Calculated properties

compound & space group & theory & calculated band gap [eV] \\
\hline
Pd$_2$AgRu & Fm$\bar{3}$m & r²SCAN & 0.0 \\